DFT results

Mn2NbO3(PO4) in Cm; r²SCAN+U; average spin moment ms per Mn site including the moments it induces: 5 Bohr magnetons
Cs2Ni(SO4)2·6H2O in P21/c; r²SCAN+U; stiffness matrix element C11: 42.6 GPa; stiffness matrix element C12: 20.5 GPa; stiffness matrix element C13: 25.5 GPa; stiffness matrix element C22: 48.5 GPa; stiffness matrix element C23: 15.4 GPa; stiffness matrix element C33: 44.2 GPa
Fe3Ir3Ga2 in Pmmm; r2SCAN; electronic density of states at the Fermi level N(EF): 0.40 per eV per atom
EuB2H6 in C2/m; r2SCAN; mean atomic volume: 8.5 Å^3/atom
PaPdCu4 in F-43m; r2SCAN; unscreened plasma frequency: 3.14 eV; root-mean-square Fermi velocity: 2.90 ×10⁵ m/s; resistivity–mean free path product (ρλ): 14.8 ×10⁻¹⁶ Ω m²
NbNi3Au2 in Cmmm; r2SCAN; wavelength at the reflectance minimum: 700 nm; reflectance R(λ_dip): 59 %
TiPd2Cu in I4/mmm; r2SCAN; heat of formation: -0.53 eV atom⁻¹
ScCoNiZn in F-43m; r2SCAN; reflectivity (450 nm): 51 %; reflectivity (550 nm): 58 %; reflectivity (633 nm): 60 %; reflectivity (650 nm): 60 %
Mn2RhAu6 in C2/m; r2SCAN; per-atom electron population of the occupied Mn(3d) states: 5.4; manganese 3d band centre (filled states only, Fermi level at zero): -3.41 eV; per-atom electron population of the occupied Rh(4d) states: 8.6; rhodium 4d band centre (filled states only, Fermi level at zero): -1.94 eV; per-atom electron population of the occupied Au(5d) states: 9.7; gold 5d band centre (filled states only, Fermi level at zero): -4.65 eV
HfZrBi4 in I422; r²SCAN+rVV10; calculated Eg: 0.00 eV
WFe3Ir4 in C2/m, 193Ir Mössbauer resonance; r2SCAN; site-averaged isomer shift δIS (rel. to Ir metal): 0.69 mm/s
Ag2BiGeTe4 in I-42m; r²SCAN+rVV10; interband part of Im ε(ω) at a photon energy of 0.5 eV: 0.20; interband part of Im ε(ω) at a photon energy of 0.75 eV: 5.9; interband part of Im ε(ω) at a photon energy of 1 eV: 7.4; interband part of Im ε(ω) at a photon energy of 1.25 eV: 6.4; interband part of Im ε(ω) at a photon energy of 1.5 eV: 5.3; interband part of Im ε(ω) at a photon energy of 2 eV: 8.4
PdCuAuAl in F-43m; r2SCAN; mean atomic volume: 14.3 Å^3/atom
KPuSe2 in R-3m; r²SCAN+rVV10; effective hole mass parallel to the ab plane: 0.36 m_e; hole eff. mass (c direction): 3.8 m_e
C12H20N2NiO12 in P-1; r²SCAN+U+rVV10; μ_0M_s: 0.059 T
Sr2IrAgAl4 in Amm2; r2SCAN; mean atomic volume: 22.9 Å^3/atom